Q: What does HSE06 (partly with r²SCAN force constants) + T-matrix and Boltzmann transport give for Ti_i in diamond (carbon) (electrically neutral, 1x10^20 defects/cc) (remark: the same calculation in r2SCAN missed its lab check; from a small supercell, whose images affect the defect strongly)?
A: The relative lowering of the 300 K lattice thermal conductivity is 79 % and the thermal resistivity increment ΔW (300 K) is 1.4 m K/kW.

Q: What does r²SCAN + T-matrix and Boltzmann transport give for Li_i in 4H-silicon carbide [No. 186] (4H structure, charge state +1, defect density 1e20 cm^-3, orientationally averaged, electron-phonon scattering not included) (remark: this method missed its lab check on dopants that give free carriers; the defect's scattering is probably a little low)?
A: The relative lowering of the 300 K lattice thermal conductivity is 18 % and the thermal resistivity increment ΔW (300 K) is 0.50 m K/kW.